First-principles data

formula, case, theory, remark, mean distance from C to 3 N neighbours (for the defect's C) [Å], mean distance from B to 4 N neighbours (for the defect's B) [Å]
β-silicon nitride, "C_Si–B_Si center, Cs geometry, charge q = +1", HSE06 at r2SCAN's lattice, further local modes may be missing, 1.389, 1.581